{"formula": "unsupported (111) nanosheet comprising 4 cationic layers of c-ZrO2 (Fm-3m)", "case": "clean slab with symmetry constraints", "xc": "one-shot HSE06 on r2SCAN+rVV10 orbitals and geometries", "remark": "not checked against measurements; keeps its phase only while its symmetry is held", "surface energy (mean of both faces) [J/m2]": 1.0, "energy relative to the bulk monoclinic (P21/c) phase [meV per cation]": 511.7}
{"formula": "vacuum-separated Hf0.5Zr0.5O2 (111) slab containing 3 cation layers and constructed from the monoclinic structure (space group P21/c)", "case": "49 Å² in-plane cell with alternate Hf and Zr layers, 4 O replaced by 4 × 2 F at each of the two surfaces", "xc": "PBEsol on r2SCAN+rVV10 geometries", "remark": "not checked against measurements", "surface energy (mean of both faces, relative to the crystal and free HF and H2O at 0 K) [J/m2]": -0.7, "energy relative to the bulk monoclinic (P21/c) phase and free HF and H2O at 0 K [meV per cation]": -364.5, "energy change from the bare film (per O replaced by 2 F, taking up HF and giving off H2O, negative if favorable) [eV]": -1.558, "magnitude of the difference between its faces' vacuum levels [eV]": 0.03}
{"formula": "freestanding (112)-oriented tetragonal HfO2 (P42/nmc) thin film with a thickness of 6 cation layers", "case": "pristine surface, fixed symmetry, indexed using lattice parameters 3.6, 3.6 and 5.2 Å", "xc": "PBEsol on r2SCAN+rVV10 geometries", "remark": "not checked against measurements; keeps its phase only while its symmetry is held", "surface energy (mean of both faces) [J/m2]": 1.7, "energy relative to the bulk monoclinic (P21/c) phase [meV per cation]": 774.1, "magnitude of the difference between its faces' vacuum levels [eV]": 0.00}